{"formula": "H-terminated Si(001)-(2×1) under +1.5% in-plane strain", "case": "reaction H* + H* → H2(g) (recombinative desorption) with one atom from each of two neighbouring top atoms that aren't dimerised (SiH-H and SiH-H), 2.44 nm² supercell", "xc": "r2SCAN+rVV10", "ZPE correction to the barrier [eV]": -0.16, "ZPE correction to the reaction energy, with separated products as the final state [eV]": -0.14}
{"formula": "SiO2(101) surface (α-cristobalite) bearing 4.9 OH/nm² as single silanols", "case": "reaction O-Ru(C5H5)* + N2H4 → O-Ru(NHNH2)* + CpH (co-reactant's ligand exchange; following O-H* + RuCp2 → O-Ru(C5H5)* + CpH; the grafted Ru is bonded to one O and one OH of the surface), 1.63 nm² supercell", "xc": "r2SCAN+rVV10", "ZPE correction to the activation barrier, relative to the adsorbed state [eV]": -0.18, "ZPE correction to the transition state energy, referenced to the separated reactants [eV]": -0.06, "change in the pre-reaction adsorption energy on including ZPE [eV]": 0.12, "zero-point energy correction to the reaction energy from the separated reactants to the separated products [eV]": -0.06}
{"formula": "H-covered Si(001)-2×1", "case": "reaction H* + H* → H2(g) (recombinative desorption) at neighbouring atoms of two dimers in one row (Ge-H and Ge-H), 2.36 nm² supercell", "xc": "r2SCAN+rVV10", "ZPE correction to the barrier [eV]": -0.08, "ZPE correction to the reaction energy, with separated products as the final state [eV]": -0.14}